Simulation summary

Crystal, Theory, V-Si internuclear separation (center-ligand) [Å], Shortest V–Cl bond distance between the central atom and a ligand [Å], "r_max(V–Cl), central atom to ligand [Å]", IAO partial charge of the central V atom [e], Bader charge of the central V atom [e]
gaseous V(SiH3)Cl3, PBE0-D3(BJ), 2.475, 2.119, 2.138, 1.03, 1.49